Computed values

Calculations on TiGeSi<sub>2</sub>N<sub>4</sub>O<sub>2</sub> (P1, #1) with LDA (remark: doubtful) yield a harmonic mean of the directional hole effective masses of 2.645 mₑ.
With revPBE+D3(BJ), we obtain for Lu4O3S3 (Cm) (remark: doubtful) a harmonic mean of the directional hole effective masses of 0.859 mₑ.
Calculations on a free-standing 2D crystal of CdPbO<sub>2</sub> (-1% equibiaxial in-plane strain) with rev-vdW-DF2 yield a harmonic mean of the directional hole effective masses of 0.646 mₑ, a strain energy of 2.078 meV atom⁻¹ and an average in-plane stress (tensile positive) of -0.591 N/m.
With PBEsol, we obtain for MgCdZn2S4 (Amm2) a harmonic mean of the directional hole effective masses of 0.491 mₑ.
Calculations on Ca<sub>2</sub>OS (P-4m2, #115) with rev-vdW-DF2 (remark: doubtful) yield a harmonic mean of the directional hole effective masses of 0.771 mₑ.
Calculations on ordered In<sub>0.5</sub>Ga<sub>1.5</sub>O<sub>3</sub> (Cm, #8) (P = 3 GPa) with LDA (remark: doubtful) yield a harmonic mean of the directional hole effective masses of 0.828 mₑ.
With PBEsol+D3(BJ), we obtain for a sheet of AlSe (+1.5% uniaxial strain along a shortest lattice vector) a harmonic mean of the directional hole effective masses of 0.812 mₑ, a strain energy of 1.300 meV atom⁻¹ and a σ<sub>2D</sub> (uniaxial, tensile positive) of 0.643 N/m.
With PBE, we obtain for Ba<sub>3</sub>ZrTi<sub>2</sub>O<sub>9</sub> (Amm2, #38) ((100) in-plane biaxial strain of +2%) a harmonic mean of the directional hole effective masses of 1.465 mₑ, a strain energy of 5.068 meV atom⁻¹ and an average in-plane stress (tensile positive) of 2.891 GPa.
With r2SCAN, we obtain for α-quartz beryllium fluoride (P3<sub>1</sub>21, #152) (remark: doubtful) a harmonic mean of the directional hole effective masses of 6.016 mₑ.
With PBE, we obtain for La<sub>2</sub>YAl<sub>3</sub>O<sub>9</sub> (P4/mmm, #123) ((001) biaxial strain, ε<sub>∥</sub> = +1.5%, ε<sub>⊥</sub> = 0) (remark: doubtful) a harmonic mean of the directional hole effective masses of 0.940 mₑ.
With LDA, we obtain for Mg<sub>4</sub>Zn<sub>3</sub>O<sub>7</sub> (Cm, #8) (remark: doubtful) a harmonic mean of the directional hole effective masses of 1.371 mₑ.
With PBE, we obtain for gallium niobate (GaNbO<sub>4</sub>) (Cmmm, #65) a harmonic mean of the directional hole effective masses of 1.760 mₑ.
Calculations on ordered BaHf<sub>0.5</sub>Zr<sub>0.5</sub>O<sub>3</sub> (P4/mmm, #123) with PBEsol (remark: doubtful) yield a harmonic mean of the directional hole effective masses of 1.210 mₑ.
With PBEsol, we obtain for aluminum phosphate (AlPO<sub>4</sub>) (I-4, #82) (+1.2% uniaxial strain parallel to [110]) a harmonic mean of the directional hole effective masses of 3.594 mₑ, a strain energy of 0.019 meV atom⁻¹ and a uniaxial stress (+ tensile, − compressive) of 0.421 GPa.
With PBEsol, we obtain for HfTi<sub>2</sub>SiO<sub>8</sub> (Pmm2, #25) a harmonic mean of the directional hole effective masses of 1.873 mₑ.
With PBE+D3(BJ), we obtain for ordered MoS<sub>0.25</sub>Se<sub>1.5</sub>Te<sub>0.25</sub> (Pm, #6) a harmonic mean of the directional hole effective masses of 1.068 mₑ.